Calculated properties

Crystal, Case, Theory, Remark, C_Q (e²qQ/h) of ¹¹⁵In [MHz]
InGaZnO4 in a low-density amorphous state at 5.24 g/cm³, "In atom (bonded to 5 O; 2.79 Å from the defect) at interstitial H (charge -1; as H on metal; nearest metals Zn at 1.8 Å, In at 1.9 Å, In at 2.8 Å, Ga at 2.8 Å and In at 3.1 Å)", HSE06 on r²SCAN geometries, "such values missed their lab check, which had only other elements; a learned potential made the glass; usually not the lowest form at this charge", 133